{"compound": "monoclinic K₂Ta₃Se₉", "space_group": "No. 8", "system": "no spin", "method": "r2SCAN", "volume [Å³ per atom]": 31}
{"compound": "Lu3Sb5O12", "space_group": "I-43m", "method": "r2SCANh", "volume [Å³ per atom]": 15}
{"compound": "Rb2CaPbO4", "space_group": "C2/m", "method": "r2SCAN", "volume [Å³ per atom]": 17}
{"compound": "rhombohedral Ti₅Rh₆Sn₆", "space_group": "No. 166", "method": "r2SCAN", "volume [Å³ per atom]": 19}